Calculated properties

antifluorite Rb2O [Fm-3m] | rMS-RPBEl | calculated smallest valence-to-conduction band gap at the same k-point: 2.180 eV
C6H10N2O4 [Ibam], pressure: 2 GPa | optB86b-vdW | calculated smallest valence-to-conduction band gap at the same k-point: 1.556 eV
Au2B2S2TeSe [C2] | rev-vdW-DF2 | calculated smallest valence-to-conduction band gap at the same k-point: 0.637 eV
PbTi2GeO6 [Fm-3m], pressure: 8 GPa | GW (G0W0@HSE06) | calculated smallest valence-to-conduction band gap at the same k-point: 3.243 eV
LaAl4ScO9 [Cm] | DFT (r2SCAN) | calculated smallest valence-to-conduction band gap at the same k-point: 2.634 eV
CaMgTi4O10 [Amm2] | DD-r2SCANH | calculated smallest valence-to-conduction band gap at the same k-point: 6.165 eV
CsPbInBr5Cl [P1], pressure: 3 GPa | PBEsol+D3 | calculated smallest valence-to-conduction band gap at the same k-point: 2.431 eV
C2H6Cd [P21/c], at 2 GPa | HSE06+D3 | calculated smallest valence-to-conduction band gap at the same k-point: 5.008 eV
Ba5Sb2OTe [P4/mmm] | r2SCAN0 | calculated smallest valence-to-conduction band gap at the same k-point: 1.896 eV
SrTa2O6 [C2/m], +1.5% biaxial strain in the (100) plane, other dimensions held | hybrid DFT (HSE06) | calculated smallest valence-to-conduction band gap at the same k-point: 5.689 eV | hole effective mass (harmonic mean over directions): 1.304 m₀ | total energy per atom referenced to zero strain: 4.506 meV per atom | mean biaxial stress (tension positive): 3.482 GPa; vs experiment: unstrained SrTa2O6 (orthorhombic, Pnma): band gap = 4.4 eV
In3Ga2P4As [I-4m2], pressure: 6 GPa | B1WC | calculated smallest valence-to-conduction band gap at the same k-point: 1.813 eV
PtGeTe [Pca2_1] | DFT (PBEsol) (remark: doubtful: the gap is so narrow that the bands may be crossed or inverted) | calculated smallest valence-to-conduction band gap at the same k-point: 0.468 eV